First-principles data

GGA-PBE predicts that Li4Hf2MoWO12 (C2) (remark: doubtful: the cell and its end members may not have kept one structure) has an energy of mixing ΔE_mix (reference states: Li2HfMoO6 and Li2HfWO6, both in space group C2) of 0.037 meV atom⁻¹.